Computed values

At the transition-state theory on PBE0-D3(BJ) level, the gas-phase reaction MoOBr4 + H2 → Mo(O)HBr3 + HBr (remark: not checked against measurements) shows a log10(k_obs/s⁻¹) under pseudo-first-order conditions, 100 Pa co-reactant, 200 °C of -7.7, a log10(k_obs/s⁻¹) under pseudo-first-order conditions, 100 Pa co-reactant, 300 °C of -5.6 and a log10(k_obs/s⁻¹) under pseudo-first-order conditions, 100 Pa co-reactant, 400 °C of -4.2.